Calculated properties

formula & system & method & remark & result \\
\hline
Cl atom adsorbed on Mo(321) at a Si precoverage of 16.2 nm⁻² & in-plane cell area 1.11 nm² & RPBE//rev-vdW-DF2 & the same calculation in rev-vdW-DF2 missed its lab check on clean surfaces; the surface itself rearranges & adsorption energy ΔE_ads (exothermic negative) -3.18 eV; ΔΔE_ads vs. clean surface (positive = weaker binding) 1.09 eV \\
Hf(NEtMe)4 adsorbed on β-Si3N4(0001) with 6.0 NH2 and 6.0 NH per nm² & molecular adsorption, coverage 0.67 nm⁻² & rev-vdW-DF2//r2SCAN+rVV10 & not checked against measurements & adsorbate binding energy E_b (more negative = stronger binding) -0.73 eV \\
Ti(N(CH3)2)2Cl2 adsorbed on Al-terminated Al3Ti(110) & - & RPBE//rev-vdW-DF2 & the same calculation in rev-vdW-DF2 missed its lab check & adsorption energy ΔE_ads (exothermic negative) -0.17 eV; formation energy relative to Ti(s), CH4(g), NH3(g), HCl(g) and H2(g) 0.87 eV \\
AlMe2(OiPr) adsorbed on bare Co(0001) & molecular adsorption, coverage 0.68 nm⁻² & rev-vdW-DF2 & the same calculation in r2SCAN+rVV10 missed its lab check; counts from the monomer, though the vapour can be largely dimers; at best metastable, as a reacted form is lower in r2SCAN+rVV10 & adsorbate binding energy E_b (more negative = stronger binding) -1.56 eV \\
EtI adsorbed on amorphous SiO2 with 4.1 Si-CH3 per nm² & molecular adsorption, coverage 0.69 nm⁻² & HSE06-D3//r2SCAN+rVV10 & not checked against measurements; one small patch, and a learned potential made the glass & adsorbate binding energy E_b (more negative = stronger binding) -0.66 eV \\
CHCNH2 adsorbed on Ni/Si-terminated NiSi(111) & - & RPBE//rev-vdW-DF2 & the same calculation in rev-vdW-DF2 missed its lab check & adsorption energy ΔE_ads (exothermic negative) -2.48 eV; E_f [CH4(g)/NH3(g)/H2(g) reference] 2.77 eV \\
SnCl4/Ge(100)-p(2×2), clean surface with buckled dimers & molecular adsorption, coverage 0.78 nm⁻² & RPBE-D3//r2SCAN+rVV10 & the same calculation in r2SCAN+rVV10 missed its lab check; partly dissociated, with a bond stretched by over 18%; the gap nearly closes, so it's sensitive to the cell and method; at best metastable, as a reacted form is lower in r2SCAN+rVV10 & adsorbate binding energy E_b (more negative = stronger binding) -2.77 eV \\
N2H4 on acac-precovered Ir(111) (3.1 acac/nm²) & 1.61 nm² cell, acac: acetylacetonate & RPBE//rev-vdW-DF2 & the same calculation in rev-vdW-DF2 missed its lab check on clean surfaces; the layer rearranges into a higher form than its reference, and a lower one may exist; the layer has a lower arrangement that the search missed; the search may have missed a lower arrangement of the layer & adsorption energy ΔE_ads (exothermic negative) 0.04 eV \\
MoOCl2 adsorbed on Si-terminated tetragonal MoSi2(112) & - & RPBE//rev-vdW-DF2 & the same calculation in rev-vdW-DF2 missed its lab check; some starts fell apart, so it may be short-lived & adsorption energy ΔE_ads (exothermic negative) -2.58 eV; ΔE_f [Mo(s), HCl(g), H2O(g), H2(g) reference] -2.01 eV \\
aniline adsorbed on bare Ta(110) & coverage 0.81 per nm², intact & vdW-DF2 & the same calculation in r2SCAN+rVV10 missed its lab check & adsorbate binding energy E_b (more negative = stronger binding) -1.11 eV \\
SiClI3 adsorbed on Si-terminated NiSi2(111) & - & optB88-vdW//rev-vdW-DF2 & the same calculation in rev-vdW-DF2 missed its lab check & adsorption energy ΔE_ads (exothermic negative) -0.85 eV; formation energy referenced to gas-phase HCl, SiH4, HI and H2 -3.68 eV \\
SnEt4 adsorbed on hydroxylated α-Al2O3(0001), with 15.3 bridging OH per nm² & molecular adsorption, coverage 0.73 nm⁻² & ωB97M-V//r2SCAN+rVV10 & not checked against measurements & adsorbate binding energy E_b (more negative = stronger binding) -0.84 eV \\
Ti(OiPr)4 adsorbed on TiN(111), with a full layer of NH in the places of the next N & coverage 0.68 per nm², intact & r2SCAN+rVV10 & not checked against measurements; an idealized termination & adsorbate binding energy E_b (more negative = stronger binding) -1.11 eV \\
Ti(NMe2)4 adsorbed on fluorinated monoclinic ZrO2(-111), with 18.0 F per nm² & molecular adsorption, coverage 0.75 nm⁻² & HSE06-D3//r2SCAN+rVV10 & not checked against measurements; the surface is metastable, as it has a lower form; a bond of the surface opens & adsorbate binding energy E_b (more negative = stronger binding) -1.33 eV \\
CF3COOH adsorbed on bare monoclinic WO3(001) & coverage 0.92 per nm², intact & rev-vdW-DF2//r2SCAN+rVV10 & not checked against measurements & adsorbate binding energy E_b (more negative = stronger binding) -1.05 eV \\
TiCl4 adsorbed on bare hexagonal La2O3(0001) & coverage 0.83 per nm², intact & rev-vdW-DF2//r2SCAN+rVV10 & not checked against measurements & adsorbate binding energy E_b (more negative = stronger binding) -2.34 eV \\